DFT results

Compound	Space group	Case	Functional	Remark	Result
ordered NiAl1.5In0.5	Pn-3m	-	HISS	-	mean atomic volume 16.0 Å³ per atom
Ni2AuCd	P4/mmm	ε_[100] = +1%, uniaxial	GGA-PBEsol	-	calculated E_gap 0.00 eV
Zr2Sn2PtS10	P-3m1	at 1.5 GPa	RS-DDH	-	calculated E_gap 1.11 eV
β-hafnium molybdate	C2/c	under biaxial strain of +2% in the (001) plane	HLE17	-	calculated E_gap 3.00 eV
CsKAuSb	P21/m	2 GPa	GGA-PBEsol	-	lowest ω_opt(Γ) (< 0 if imaginary) 39.33 cm^-1
BaSF6	C2	-	WC	-	calculated E_gap 4.30 eV
ordered BaSe0.25Te0.75	Pmmm	(001) biaxial strain, ε_∥ = -2.4%, ε_⊥ = 0	r²SCAN	without LO-TO splitting	highest Γ-point phonon frequency 127 cm^-1
Cs2SrPb2Se4	C2/m	under biaxial strain of -1% in the (001) plane	vdW-DF-cx	-	calculated direct band gap 1.131 eV
Li2InAlSeS3	P1	under biaxial strain of -1.6% in the (001) plane	GGA-PBEsol	without LO-TO splitting	highest Γ-point phonon frequency 426 cm^-1
W2TiSiC4	P3m1	-	GGA-PBEsol	-	B_0 219 GPa
BaNiSn3	I4mm	-1% biaxial strain in the (001) plane	PET-OMAD-S (machine-learned potential)	-	mean atomic volume 24.6 Å³ per atom
ZnHgTe2	P3m1	-3% biaxial strain in the (11-20) plane	r²SCAN	without LO-TO splitting	highest Γ-point phonon frequency 193 cm^-1